- the reaction Cu(C2H4)* → Cu* + C2H4* on Cu(111): rev-vdW-DF2 (remark: this method missed its lab check) Ea from the adsorbed reactant 0.79 eV
- the reaction Rh(acac)(CO)2* + H* → Rh(CO)2* + Hacac* on Rh(211), Hacac: acetylacetone (enol), acac: acetylacetonate: optB88-vdW//rev-vdW-DF2 (remark: the same calculation in rev-vdW-DF2 missed its lab check) reaction barrier referenced to the separately adsorbed reactants 0.86 eV